1. ordered SrMg<sub>0.5</sub>Zn<sub>1.5</sub>Au<sub>2</sub> in P-4m2: r2SCAN Sr 4d PDOS at E<sub>F</sub> (states/eV/Sr atom) 0.55, Au 5d PDOS at E<sub>F</sub> (states/eV/Au atom) 0.051, Zn 3d PDOS at E<sub>F</sub> (states/eV/Zn atom) 0.005
2. NaGdRhH<sub>6</sub> in F-43m: r2SCAN Gd 5d PDOS at E<sub>F</sub> (states/eV/Gd atom) 0.50, Gd 4f PDOS at E<sub>F</sub> (states/eV/Gd atom) 0.25, Rh 4d PDOS at E<sub>F</sub> (states/eV/Rh atom) 0.46, H 1s PDOS at E<sub>F</sub> (states/eV/H atom) 0.046
3. rammelsbergite (nickel diarsenide) in Pnnm: r2SCAN Ni 3d PDOS at E<sub>F</sub> (states/eV/Ni atom) 0.46, As 4s PDOS at E<sub>F</sub> (states/eV/As atom) 0.060, As 4p PDOS at E<sub>F</sub> (states/eV/As atom) 0.27
4. V<sub>6</sub>GaSi in Pm-3: r2SCAN V 3d PDOS at E<sub>F</sub> (states/eV/V atom) 1.18, Ga 4s PDOS at E<sub>F</sub> (states/eV/Ga atom) 0.018, Ga 4p PDOS at E<sub>F</sub> (states/eV/Ga atom) 0.25, Si 3p PDOS at E<sub>F</sub> (states/eV/Si atom) 0.18
5. SrPt<sub>2</sub>O<sub>4</sub> in P-1: r2SCAN Sr 4d PDOS at E<sub>F</sub> (states/eV/Sr atom) 0.023, Pt 5d PDOS at E<sub>F</sub> (states/eV/Pt atom) 0.34, O 2p PDOS at E<sub>F</sub> (states/eV/O atom) 0.15
6. La4AgIn3 in P4/mmm: r2SCAN La 5d PDOS at E<sub>F</sub> (states/eV/La atom) 0.93, La 4f PDOS at E<sub>F</sub> (states/eV/La atom) 0.095, Ag 4d PDOS at E<sub>F</sub> (states/eV/Ag atom) 0.052, In 5s PDOS at E<sub>F</sub> (states/eV/In atom) 0.040, In 5p PDOS at E<sub>F</sub> (states/eV/In atom) 0.34
7. ScNiRuIn in Pmmm: r2SCAN Sc 3d PDOS at E<sub>F</sub> (states/eV/Sc atom) 0.16, Ni 3d PDOS at E<sub>F</sub> (states/eV/Ni atom) 0.14, Ru 4d PDOS at E<sub>F</sub> (states/eV/Ru atom) 0.18, In 5s PDOS at E<sub>F</sub> (states/eV/In atom) 0.010, In 5p PDOS at E<sub>F</sub> (states/eV/In atom) 0.12
8. Mg<sub>4</sub>Ag<sub>15</sub>Ga in P4/mmm: r2SCAN Ag 4d PDOS at E<sub>F</sub> (states/eV/Ag atom) 0.042, Ga 4s PDOS at E<sub>F</sub> (states/eV/Ga atom) 0.11, Ga 4p PDOS at E<sub>F</sub> (states/eV/Ga atom) 0.64
9. PdAs in P6<sub>3</sub>/mmc: r2SCAN Pd 4d PDOS at E<sub>F</sub> (states/eV/Pd atom) 0.27, As 4s PDOS at E<sub>F</sub> (states/eV/As atom) 0.081, As 4p PDOS at E<sub>F</sub> (states/eV/As atom) 0.46
10. HfMn<sub>2</sub>Pt<sub>8</sub> in C2/m: r2SCAN Hf 5d PDOS at E<sub>F</sub> (states/eV/Hf atom) 0.46, Mn 3d PDOS at E<sub>F</sub> (states/eV/Mn atom) 0.24, Pt 5d PDOS at E<sub>F</sub> (states/eV/Pt atom) 0.58
11. ScPtZn<sub>4</sub> in Pmma: r2SCAN Sc 3d PDOS at E<sub>F</sub> (states/eV/Sc atom) 0.89, Pt 5d PDOS at E<sub>F</sub> (states/eV/Pt atom) 0.18, Zn 3d PDOS at E<sub>F</sub> (states/eV/Zn atom) 0.008
12. LaMn<sub>4</sub>Ga<sub>8</sub> in I4/mmm: r2SCAN La 5d PDOS at E<sub>F</sub> (states/eV/La atom) 0.50, La 4f PDOS at E<sub>F</sub> (states/eV/La atom) 0.092, Mn 3d PDOS at E<sub>F</sub> (states/eV/Mn atom) 0.69, Ga 4s PDOS at E<sub>F</sub> (states/eV/Ga atom) 0.049, Ga 4p PDOS at E<sub>F</sub> (states/eV/Ga atom) 0.20
13. Sr<sub>2</sub>Pt<sub>4</sub>AuAs<sub>3</sub> in P-4m2: r2SCAN Sr 4d PDOS at E<sub>F</sub> (states/eV/Sr atom) 0.27, Pt 5d PDOS at E<sub>F</sub> (states/eV/Pt atom) 0.37, Au 5d PDOS at E<sub>F</sub> (states/eV/Au atom) 0.11, As 4s PDOS at E<sub>F</sub> (states/eV/As atom) 0.053, As 4p PDOS at E<sub>F</sub> (states/eV/As atom) 0.40
14. La<sub>2</sub>MgIn in Fm-3m: r2SCAN La 5d PDOS at E<sub>F</sub> (states/eV/La atom) 1.32, La 4f PDOS at E<sub>F</sub> (states/eV/La atom) 0.092, In 5s PDOS at E<sub>F</sub> (states/eV/In atom) 0.032, In 5p PDOS at E<sub>F</sub> (states/eV/In atom) 0.18
15. Ba<sub>6</sub>Pd<sub>2</sub>TlBr<sub>3</sub> in C2/m: r²SCAN+rVV10 Ba 5d PDOS at E<sub>F</sub> (states/eV/Ba atom) 0.58, Pd 4d PDOS at E<sub>F</sub> (states/eV/Pd atom) 0.026, Tl 6s PDOS at E<sub>F</sub> (states/eV/Tl atom) 0.012, Tl 6p PDOS at E<sub>F</sub> (states/eV/Tl atom) 0.98, Br 4p PDOS at E<sub>F</sub> (states/eV/Br atom) 0.034
16. YAg<sub>2</sub>Zn<sub>3</sub> in P6/mmm: r2SCAN Y 4d PDOS at E<sub>F</sub> (states/eV/Y atom) 1.20, Ag 4d PDOS at E<sub>F</sub> (states/eV/Ag atom) 0.048, Zn 3d PDOS at E<sub>F</sub> (states/eV/Zn atom) 0.008